Computed values

crystal; system; functional; remark; quadrupole coupling C_Q of ¹⁷O [MHz]
amorphous InGaZnO4 (cooled at 270 K/ps); "O atom (bonded to 2 In and 2 Zn; 3.64 Å from the defect) at an O vacancy holding one H (charge -1; as H on metal; the missing O was bonded to 1 In, 1 Ga and 2 Zn; nearest metals Ga at 1.9 Å, In at 2.2 Å, Zn at 2.2 Å, Zn at 2.7 Å and Zn at 3.6 Å)"; LAK on r²SCAN geometries; "such values missed their lab check; a learned potential made the glass; it may ionize in a larger cell; metals trap two of the electrons, and in HSE06 such forms are almost never as stable as charge +1"; -2.51